crystal  system  theory  remark  transition level above valence band of amorphous InGa3Zn2O8 (+1/0) [eV]
an O vacancy near the interface of amorphous Al2O3 on amorphous InGa3Zn2O8  1.2 Å into the amorphous Al2O3 from interface 1, at a site bonded to 2 Al + 1 Ga  r²SCAN  one site in one model; one charge is only metastable; includes a wider rearrangement of the stack; not converged with the cell's size; the same calculation in HSE06 missed its lab check  1.81